crystal & space group & theory & bulk modulus [GPa] \\
\hline
Nb$_{2}$Pt & I4/mcm & MACE-MPA-0 (machine-learned potential) & 216 \\
SrCaPd$_{6}$Ga & Cm & GGA-PBEsol & 109 \\
La4SbSe2S & Imma & PET-OMat-S (machine-learned potential) & 64 \\
ZrTiCo$_{2}$Ni$_{12}$ & I4/mmm & PET-OMat-S (machine-learned potential) & 185 \\
FeCo$_{4}$ & P$\bar{3}$m1 & GGA-PBEsol & 210 \\
Ti$_{5}$C$_{2}$N$_{3}$ & Immm & r²SCAN & 283 \\
Y$_{6}$Zn$_{5}$Sn & Immm & GGA-PBEsol & 68 \\
Fe2PtNi5 & Cmmm & SevenNet-l3i5 (machine-learned potential) & 186 \\
BaP$_{3}$ & C2/m & HSE & 45 \\
YZnGa$_{3}$ & I4mm & GGA-PBEsol & 82 \\
Nb$_{3}$W$_{2}$Mo$_{4}$ & P$\bar{3}$m1 & PET-MAD-S 1.6 (machine-learned potential) & 172 \\
SrGeF & R$\bar{3}$m & GGA-PBEsol & 60 \\